Calculated properties

With r2SCAN with a full core hole, we obtain for an O atom (neighbours Ga at 1.86 Å (which has 4 O), Zn at 2.05 Å (4 O), In at 2.18 Å (6 O), In at 2.36 Å (6 O); 2.58 Å from the defect) at an O vacancy (charge 0; the missing O was bonded to 1 In, 2 Ga and 1 Zn; nearest metals In at 1.2 Å, Ga at 1.7 Å, Ga at 2.3 Å, Zn at 2.6 Å and In at 3.6 Å) in amorphous InGaZnO4 quenched at 270 K/ps (convolved with a 1 eV broadening function, energies calibrated on the observed peak of ZnO) (remark: not checked against measurements; a learned potential made the glass) a peak cross-section of the O K-edge absorption (1st of 3 peaks) of 1.39 Mb, a peak cross-section of the O K-edge absorption (2nd of 3 peaks) of 0.78 Mb and a peak cross-section of the O K-edge absorption (3rd of 3 peaks) of 0.72 Mb.

With r2SCAN with a full core hole, we obtain for an O atom (neighbours Ga at 1.80 Å (which has 4 O), Ga at 1.91 Å (6 O), Ga at 1.94 Å (6 O)) in non-crystalline In-Ga oxide of metal composition In:Ga = 1:5 (defect-free quenched configuration #2, spectral broadening 1 eV, measured ZnO peak used as the energy calibration standard) (remark: not checked against measurements; a learned potential made the glass) a peak cross-section of the O K-edge absorption (1st of 2 peaks) of 1.05 Mb and a peak cross-section of the O K-edge absorption (2nd of 2 peaks) of 1.15 Mb.